Calculated properties

a-InGaZnO$_4$, In atom (with a share of the trapped electrons; neighbours O at 2.13, 2.15, 2.24, 2.31 and 2.52 Å; nearest metal In at 2.87 Å; 5.05 Å from the defect) at interstitial H (charge -1; as a hydroxyl; nearest metals Ga at 2.4 Å, Ga at 2.4 Å, Zn at 2.6 Å, Zn at 3.1 Å and Zn at 3.1 Å) | r2SCAN (remark: not checked against measurements; a learned potential made the glass; metals trap two of the electrons, and in HSE06 such forms are almost never as stable as charge +1; includes a lasting rearrangement of the glass; without the cell's charged background, about 0.2 eV higher per unit of positive charge; with the core hole its sign may differ) | In 1s XPS binding energy shift (initial-state approximation) referenced to the mean of all In sites in the defect-free film 0.37 eV | initial-state In 1s core-level shift (CLS) from the same atom's binding energy in the pristine structure 0.35 eV